Computed values

| Formula | Symmetry | System | Functional | Remark | Work function [eV] |
|---|---|---|---|---|---|
| Sr-Rh-In-Sn compound Sr3RhIn3Sn2 | P-62m, no. 189 | (10-10) facet, t_film = 6.7 Å | r2SCAN+SOC | - | 3.4 |
| zirconium copper arsenide (Zr4CuAs) | P4/mcc, no. 124 | (101) facet, t_film = 4.1 Å | r2SCAN+SOC | - | 3.6 |
| Pt-Ag compound Pt3Ag2 | - | (0001) slab, approx. thickness 12 Å, Ni instead of the outermost Pt | r²SCAN | - | 5.0 |
| technetium phosphide (TcP3) | Pnma, no. 62 | (010) facet, t_film = 4.6 Å | PBEsol | - | 4.4 |
| Fe-Co-Pd-Ni compound FeCoPdNi | P4mm, no. 99 | (110) facet, t_film = 5.4 Å | PBEsol | - | 4.8 |
| YNiGe2 | Cmcm | (100) surface, 10.1 Å film | PBEsol | - | 4.1 |
| ordered Sr1.5Ca0.5Zn(110) | P4mm, no. 99 | t_film = 8.1 Å | LDA | - | 1.6 |
| HfPt2Cu | - | (100) film, about 8 Å thick ({110} on the underlying tetragonal axes), with Ag for the outermost Cu | MS-B86bl | - | 4.5 |
| Hf-Pd-Cu compound HfPdCu | I4mm, no. 107 | (110) facet, t_film = 9.5 Å | r2SCAN+SOC | - | 4.3 |
| magnesium yttrium selenide (MgY2Se3) | - | (001) slab, with a thickness of about 9 Å, orientation given in the ordered crystal's own axes | HSE06 | - | 2.1 |
| La-Ir-Al compound LaIrAl | - | (010) slab, with a thickness of about 8 Å, orientation given in the ordered crystal's own axes | vdW-DF-cx | - | 2.7 |
| yttrium iron carbide (Y2FeC2) | C2/m, no. 12 | (001) facet, t_film = 16.9 Å | HSE06 | doubtful | 2.3 |